Simulation summary

optB86b-vdW run on NiPd3Au2Sn8 (Pm) finished: DOS within ~0.4 eV of E_F = 0.370 states/eV per atom
DFT (r2SCAN) run on HfTiPd4 (P42/mmc) finished: DOS within ~0.4 eV of E_F = 0.558 states/eV per atom, ΔE relative to the Cmmm configuration = -5.862 meV/atom